Computed values

Crystal, Symmetry, Functional, Remark, Most imaginary phonon frequency [cm-1], Highest phonon frequency [cm-1]
PTeU, I4/mmm, r²SCAN, has imaginary modes, -104, 325